Calculated properties

Compound, System, Theory, Remark, Result
pristine Ru(0001), "acetic acid adsorbed, 1.01 nm² surface unit cell", transition-state theory on r2SCAN+rVV10, -, Arrhenius activation energy of molecular desorption (250 °C) 1.04 eV; log10 of the prefactor of molecular desorption in s⁻¹ (250 °C) 16.7; log10 of the rate constant of molecular desorption in s⁻¹ (150 °C) 4.2; log10 of the rate constant of molecular desorption in s⁻¹ (250 °C) 6.6; log10 of the rate constant of molecular desorption in s⁻¹ (350 °C) 8.2; log10 of the rate constant of molecular desorption in s⁻¹ (450 °C) 9.3
pristine Mo(110), "tetrakis(dimethylamido)hafnium adsorbed on a full inhibitor layer of acetic acid (bound by AcOH → C2H3O* + O* + ½ H2; 3.9 per nm²), 1.54 nm² surface unit cell", transition-state theory on optB88-vdW//r2SCAN+rVV10, not checked against measurements; with estimated vibrations, Arrhenius activation energy of molecular desorption (250 °C) 0.97 eV; log10 of the rate constant of molecular desorption in s⁻¹ (150 °C) 7.6; log10 of the rate constant of molecular desorption in s⁻¹ (250 °C) 9.8; log10 of the rate constant of molecular desorption in s⁻¹ (350 °C) 11.3
alpha-cristobalite SiO2(101) with 4.9 surface hydroxyls per nm² present as single silanols, "MoO2Cl2 adsorbed on a full inhibitor layer of (dimethylamino)trimethylsilane (bound by SiMe3(NMe2) + H* → SiC3H9* + C2H7N; 2.5 per nm²), less one molecule per cell,, 1.63 nm² surface unit cell", transition-state theory on ωB97M-V//r2SCAN+rVV10, not checked against measurements; with estimated vibrations, Arrhenius activation energy of molecular desorption (400 °C) 0.73 eV; log10 of the rate constant of molecular desorption in s⁻¹ (250 °C) 11.1; log10 of the rate constant of molecular desorption in s⁻¹ (400 °C) 12.7
amorphous HfO2 surface with an OH density of 6.7 nm⁻², "(cyclopentadienyl)tris(dimethylamido)hafnium adsorbed, 1.19 nm² surface unit cell", transition-state theory on r2SCAN+rVV10, not checked against measurements; includes a rearrangement of the surface; one patch of a glass that a learned potential made, Arrhenius activation energy of molecular desorption (250 °C) 1.65 eV; log10 of the prefactor of molecular desorption in s⁻¹ (250 °C) 23.6; log10 of the rate constant of molecular desorption in s⁻¹ (150 °C) 3.9; log10 of the rate constant of molecular desorption in s⁻¹ (250 °C) 7.7; log10 of the rate constant of molecular desorption in s⁻¹ (350 °C) 10.2; log10 of the rate constant of molecular desorption in s⁻¹ (450 °C) 12.0
pristine Cu(111), "RuO4 adsorbed on a full inhibitor layer of pyrrole (bound by pyrrole → C4H4N* + ½ H2; 4.0 per nm²), 1.48 nm² surface unit cell", transition-state theory on rev-vdW-DF2//r2SCAN+rVV10, not checked against measurements; with estimated vibrations, Arrhenius activation energy of molecular desorption (250 °C) 2.29 eV; log10 of the rate constant of molecular desorption in s⁻¹ (150 °C) -10.3; log10 of the rate constant of molecular desorption in s⁻¹ (250 °C) -5.1; log10 of the rate constant of molecular desorption in s⁻¹ (350 °C) -1.5
hydroxylated m-ZrO2(-111) slab carrying 4.5 bridging OH per nm², "bis(cyclopentadienyl)dimethylhafnium adsorbed, 1.33 nm² surface unit cell", transition-state theory on ωB97M-V//r2SCAN+rVV10, not checked against measurements; includes a rearrangement of the surface, Arrhenius activation energy of molecular desorption (250 °C) 1.00 eV; log10 of the rate constant of molecular desorption in s⁻¹ (150 °C) 6.1; log10 of the rate constant of molecular desorption in s⁻¹ (250 °C) 8.4; log10 of the rate constant of molecular desorption in s⁻¹ (350 °C) 9.9; log10 of the rate constant of molecular desorption in s⁻¹ (450 °C) 11.0
amorphous Al2O3 surface with an OH density of 7.2 nm⁻², "FC6H4NH2 adsorbed, 1.11 nm² surface unit cell", transition-state theory on HSE06-D3(BJ)//r2SCAN+rVV10, not checked against measurements; one patch of a glass that a learned potential made; the slab has a lower form, Arrhenius activation energy of molecular desorption (250 °C) 1.35 eV; log10 of the rate constant of molecular desorption in s⁻¹ (150 °C) 2.2; log10 of the rate constant of molecular desorption in s⁻¹ (250 °C) 5.3; log10 of the rate constant of molecular desorption in s⁻¹ (350 °C) 7.4; log10 of the rate constant of molecular desorption in s⁻¹ (450 °C) 8.9
amorphous TiO2 surface with an OH density of 4.1 nm⁻², "dimethylbis(methylcyclopentadienyl)hafnium adsorbed, 1.46 nm² surface unit cell", transition-state theory on optB88-vdW//r2SCAN+rVV10, not checked against measurements; one patch of a glass that a learned potential made, Arrhenius activation energy of molecular desorption (250 °C) 1.32 eV; log10 of the rate constant of molecular desorption in s⁻¹ (150 °C) 2.5; log10 of the rate constant of molecular desorption in s⁻¹ (250 °C) 5.5; log10 of the rate constant of molecular desorption in s⁻¹ (350 °C) 7.5; log10 of the rate constant of molecular desorption in s⁻¹ (450 °C) 9.0